r2SCAN+U shifted to the HSE06 gap gives NaIn2MoF8 (C2/m) an onset of direct absorption at 1 per μm of 3.42 eV, a calculated onset above band gap of 0.05 eV, an onset of direct absorption at 10 per μm of 4.00 eV, a direct absorption at 589 nm of 0.00 per μm and an efficiency of an ideal solar cell 0.5 μm thick by direct absorption of 1.5 %.
r²SCAN gives Zr3RhPt2In2Al (Amm2) a mean Bader charge (Zr) of 1.69 e, a mean Bader charge (Rh) of -2.09 e, a mean Bader charge (Pt) of -2.31 e, a mean Bader charge (In) of 0.00 e and a mean Bader charge (Al) of 1.64 e.
r²SCAN predicts that scandium platinum germanide (Sc6Pt5Ge) (P2/m, monoclinic) has a permittivity at 633 nm (ε1) of -5.2 and a permittivity at 633 nm (ε2) of 8.7.
r²SCAN gives SrCdInGa2 (I-4m2) a permittivity at 633 nm (ε1) of 6.9 and a permittivity at 633 nm (ε2) of 27.
r²SCAN predicts that MgIr2Zn3 intermetallic (Cmmm, orthorhombic) has a formation energy of -0.26 eV per atom.
r2SCAN+U gives thallium tin vanadium fluoride (TlSnVF6) (P1, triclinic) a mean Bader charge (Tl) of 0.91 e, a mean Bader charge (Sn) of 1.62 e, a mean Bader charge (V) of 2.09 e and a mean Bader charge (F) of -0.77 e.
r2SCAN+U gives barium iron oxide (Ba3FeO5) (Pnma, orthorhombic) an elastic constant (C11) of 95.8 GPa, an elastic constant (C12) of 54.1 GPa, an elastic constant (C13) of 38.8 GPa, an elastic constant (C22) of 133 GPa, an elastic constant (C23) of 44.0 GPa and an elastic constant (C33) of 103 GPa.
r²SCAN gives calcium platinum zinc germanide (Ca2Pt4Zn3Ge) (P-4m2, tetragonal) a field gradient Vzz (Ca) of 0.69 ×10²¹ V/m², a field gradient's asymmetry (Ca) of 0.03, a quadrupole coupling size (Ca) of 0.677 MHz, a highest NQR line (Ca) of 0.145 MHz, a field gradient Vzz (Ge) of -1.32 ×10²¹ V/m² and a field gradient's asymmetry (Ge) of 0.00.
r²SCAN predicts that Fr2KCmF6 (I4/m) has an electron density of states mass of 0.27 m_e, an effective density of conduction states at 300 K of 3.4e+18 per cm³, a distance to the next conduction band of its spin of 1.79 eV, a distance to the conduction bottom of the other spin of 0.12 eV, a hole density of states mass of 34 m_e and an effective density of valence states at 300 K of 5.1e+21 per cm³.
r²SCAN predicts that ThCu4Au (F-43m) has a formation energy of -0.30 eV per atom.
r²SCAN gives ScRuPdGa (F-43m) a reflectance (450 nm) of 46 %, a reflectance (550 nm) of 42 %, a reflectance (633 nm) of 49 % and a reflectance (650 nm) of 49 %.
HSE06 predicts that copper nickel manganese oxide (CuNiMnO4) (Imma, orthorhombic) has a calculated band gap of 1.16 eV.
r2SCAN+rVV10 predicts that Y4BiAs2Se (P2/m) has a field gradient Vzz (Bi) of 2.27 ×10²¹ V/m², a field gradient's asymmetry (Bi) of 0.18, a quadrupole coupling size (Bi) of 23.2 MHz, a highest NQR line (Bi) of 3.86 MHz, a field gradient Vzz (Se) of -2.56 ×10²¹ V/m² and a field gradient's asymmetry (Se) of 0.39.
r²SCAN predicts that Ca2AgGe2Si (Fmmm, orthorhombic) has an electrons per atom (filled shells, Ag 4d) of 9.8, a band centre from the Fermi level (filled shells, Ag 4d) of -5.80 eV, an electrons per atom (filled shells, Ge 4s) of 1.4, a band centre from the Fermi level (filled shells, Ge 4s) of -9.19 eV, an electrons per atom (filled shells, Ge 4p) of 3.5 and a band centre from the Fermi level (filled shells, Ge 4p) of -3.11 eV.
r2SCAN+rVV10 predicts that InSb2Se4Cl (C2/m, monoclinic) has a volume of 27.1 Å³ per atom.
r²SCAN predicts that BaAgIn2Ge (I4mm) has a states at the Fermi level per eV per atom of its element (Ba 5d) of 0.26, a states at the Fermi level per eV per atom of its element (Ag 4d) of 0.032, a states at the Fermi level per eV per atom of its element (In 5s) of 0.054, a states at the Fermi level per eV per atom of its element (In 5p) of 0.22, a states at the Fermi level per eV per atom of its element (Ge 4s) of 0.009 and a states at the Fermi level per eV per atom of its element (Ge 4p) of 0.16.
r²SCAN gives Zn4B2S6O25 (P-3) a quadrupole coupling size (S) of 3.84 MHz and a highest NQR line (S) of 2.00 MHz.
r²SCAN predicts that V2Rh3In intermetallic (P4/mmm, tetragonal) has a mean spins with what they induce (V) of 1.15 μB.
HSE06 gives KIrTeO6 (Imma, orthorhombic) a calculated band gap of 1.40 eV.
r²SCAN gives Ca2YSbO6 (R-3, rhombohedral) a distance to the next valence band of 0.13 eV.
r²SCAN gives La2Mg16Ag (R3m) a states at the Fermi level per eV per atom of its element (La 5d) of 1.46, a states at the Fermi level per eV per atom of its element (La 4f) of 0.11 and a states at the Fermi level per eV per atom of its element (Ag 4d) of 0.027.
r2SCAN+U predicts that CeSBr3 (C2/m, monoclinic) has a site moments (Ce) of 0.64 μB and a site moments (S) of 0.19 μB.
r²SCAN gives TiIr4Ga3 (Pmma) a mean Bader charge (Ti) of 1.59 e, a mean Bader charge (Ir) of -0.99 e and a mean Bader charge (Ga) of 0.79 e.
r²SCAN predicts that cesium rubidium neptunium oxide (CsRb2NpO5) (Immm, orthorhombic) has a distance to the next valence band of 0.00 eV.